DFT results

compound, case, method, result
"monoclinic ZrO₂, space group P21/c, with Ga on 9.38% and V on 9.38% of cation sites", "stress-free, one quasi-random Zr26Ga3V3O64 cell", r2SCAN+rVV10, effective coordination number of Ga 4.9; mean bond length of Ga 1.949 Å; effective coordination number of Zr 6.3; mean bond length of Zr 2.123 Å; effective coordination number of V 4.4; mean bond length of V 1.802 Å
"(Be, Zr)-codoped GaN in the rocksalt structure (8.33% and 8.33% of cation sites, respectively)", "stress-free, one quasi-random Ga40Be4Zr4N48 cell", r2SCAN+rVV10, effective coordination number of Ga 5.8; mean bond length of Ga 2.103 Å; effective coordination number of Zr 5.8; mean bond length of Zr 2.184 Å; effective coordination number of Be 3.0; mean bond length of Be 1.718 Å
wurtzite GaN with P on 8.33% of the anion sites, "stress-free, Ga48P4N44 cell", r2SCAN+rVV10, effective coordination number of Ga 3.8; mean bond length of Ga 1.965 Å; effective coordination number of N 4.0; mean bond length of N 1.957 Å; effective coordination number of P 4.0; mean bond length of P 2.247 Å
wurtzite-type GaN with beryllium substituted on 4.17% and zirconium on 4.17% of the cation sites, "stress-free, one quasi-random Ga44Be2Zr2N48 cell", r2SCAN+rVV10, effective coordination number of Ga 4.0; mean bond length of Ga 1.945 Å; effective coordination number of Be 4.0; mean bond length of Be 1.823 Å; effective coordination number of Zr 4.0; mean bond length of Zr 2.054 Å
"(Mg, Ta) co-doped layered hexagonal GaN with 4.17% Mg and 2.08% Ta on the cation sites, layers held flat", "stress-free, one quasi-random Ga45Mg2TaN48 cell", r2SCAN+rVV10, effective coordination number of Ga 3.5; mean bond length of Ga 1.942 Å; effective coordination number of Mg 4.0; mean bond length of Mg 2.064 Å; effective coordination number of Ta 4.2; mean bond length of Ta 1.981 Å
"zb-GaN:Mg,Ge with Mg on 4.17% and Ge on 4.17% of cation sites", "stress-free, one quasi-random Ga44Mg2Ge2N48 cell", r2SCAN+rVV10, effective coordination number of Ga 4.0; mean bond length of Ga 1.944 Å; effective coordination number of Ge 4.0; mean bond length of Ge 1.878 Å; effective coordination number of Mg 4.0; mean bond length of Mg 2.029 Å